{"formula": "sulvanite Cu3TaTe4", "case": "temperature: 300", "xc": "derived from AMSET without the carriers' screening of phonons (r2SCAN's bands fitted to HSE06's, with spin-orbit coupling), and from the phonons' Boltzmann equation (r2SCAN)", "ZT_max (p-type, T = 600 K, κph scaled from 300 K)": 0.75}
{"formula": "In4S3", "sg": "#58", "case": "temperature: 300", "xc": "derived from AMSET without the carriers' screening of phonons (r2SCAN's bands fitted to HSE06's, with spin-orbit coupling), and from the phonons' Boltzmann equation (r2SCAN+rVV10)", "ZT_max (p-type, T = 600 K, κph scaled from 300 K)": 0.49}